Calculated properties

compound	system	functional	remark	In 3d XPS binding energy shift vs. the mean over In atoms in the defect-free film [eV]
amorphous InGaZnO4 of low density (4.75 g/cm³)	In atom (neighbours O at 2.10, 2.11, 2.12, 2.14 and 2.15 Å; nearest metal In at 3.09 Å), defect-free, quenched sample 7	LAK ΔSCF on r²SCAN geometries	not checked against measurements; a learned potential made the glass	-0.30